| Compound | Symmetry | Functional | Average volume per atom [Å3/atom] |
|---|---|---|---|
| monoclinic Ag₈Zn₂Sn | P2/m, No. 10 | r2SCAN | 18.1 |
| trigonal Cu₁₀ZnAl₆ | P3̄1m, No. 162 | r2SCAN | 13.0 |
| AuSn3As2 | Immm | r2SCAN | 23.5 |
| tetragonal LaNiRuGe₂ | I4̄m2, No. 119 | r2SCAN | 18.1 |
| orthorhombic La₃Ag₂Zn₃ | Cmcm, No. 63 | r2SCAN | 24.5 |
| monoclinic Ba₇Sr₅Mo₄N₁₆ | P2₁, No. 4 | r2SCAN | 20.0 |
| CaEu2Po3 | P-3m1 | r²SCAN+rVV10 | 36.2 |
| Ba5Pt2O9(O2) | C2/c | r2SCAN | 15.6 |